With DFT (LDA), we obtain for Pb2HfNbO6 [P4/mmm] (-3% uniaxial strain along [100]) an atomic volume of 13.0 Å³ per atom.
With EAM (force field), we obtain for Fe2Co3Pt3 [P-4m2] an atomic volume of 12.4 Å³ per atom.
Calculations on Ge3C [P3m1] (at 4 GPa) with MACE-MPA-0 (machine-learned potential) yield an atomic volume of 16.4 Å³ per atom.
Calculations on Li4TiO4 [Cmcm] with DFT-PBEsol yield an atomic volume of 9.9 Å³ per atom.
Calculations on Mg2PBr [P-6m2] with revTPSS yield an atomic volume of 24.7 Å³ per atom.
Calculations on Nb4VN5 [P-6m2] with PET-OMat-S (machine-learned potential) yield an atomic volume of 10.6 Å³ per atom.
Calculations on MoReS3Se [P3m1] (+1.5% biaxial strain in the (0001) plane) with PBE+D3(BJ) yield an atomic volume of 17.8 Å³ per atom.
Calculations on InGaSe2 [P3m1] (+1.5% uniaxial strain along [11-20]) with rev-vdW-DF2 yield an atomic volume of 27.5 Å³ per atom.